Cr$_2$RhPt (space group I$\bar{4}$m2) | r²SCAN | largest on-site spin moment (sphere-integrated) 2.92 μB
Mg$_{14}$CrZn (space group P$\bar{6}$m2) | r²SCAN | largest on-site spin moment (sphere-integrated) 4.10 μB
CrPS$_3$ (space group Pnma) | r2SCAN+rVV10 | largest on-site spin moment (sphere-integrated) 2.57 μB | energy change from the most favourable altermagnetic order to the most favourable competing order -3.3 meV per magnetic atom
GaCrTi$_3$Se$_8$ (space group R3m) | r²SCAN | largest on-site spin moment (sphere-integrated) 2.84 μB